## orthorhombic YbAgSe2 (space group P2_12_12_1, No. 19)
HSE06 results
calculated band gap: 0.74 eV

## orthorhombic Fr2FeSe2 (space group Ibam, No. 72)
HSE06 results
calculated band gap: 2.33 eV

## CsRbAt2O6 (space group Pm)
HSE06 results
calculated band gap: 2.80 eV

## orthorhombic NH4V(HPO3)2 (space group Cmc2_1, No. 36)
HSE06 results
calculated band gap: 3.29 eV

## tetragonal thallium monoselenide (space group I4/mcm, No. 140)
HSE06 results
calculated band gap: 0.48 eV
experimental value: band gap = 0.74 eV (298 K)

## monoclinic strontium tellurate (space group P2/c, No. 13)
HSE06 results
calculated band gap: 3.74 eV

## NaYI4 (space group P2/m)
HSE06 results
calculated band gap: 3.24 eV

## PtSnTe (space group P213)
HSE06 results
calculated band gap: 0.25 eV

## tetragonal TiTaV2Ge2 (space group P4mm, No. 99)
r²SCAN results
calculated band gap: 0.00 eV

## orthorhombic La2Pa2Te7 (space group Imm2, No. 44)
HSE06 results
calculated band gap: 0.00 eV

## TlYTe2 (space group R-3m)
HSE06 results
calculated band gap: 1.01 eV

## cubic CuNi2Se4 (space group Fd-3m, No. 227)
r²SCAN results
calculated band gap: 0.00 eV

## monoclinic IrI2Cl (space group C2/m, No. 12)
HSE06 results
calculated band gap: 2.28 eV

## monoclinic Ce4B4At5 (space group C2/m, No. 12)
HSE06 results
calculated band gap: 0.18 eV

## rhombohedral Eu3ThAl8 (space group R3m, No. 160)
r²SCAN results
calculated band gap: 0.00 eV

## monoclinic MgGaSn4 (space group P2_1/c, No. 14)
HSE06 results
calculated band gap: 0.00 eV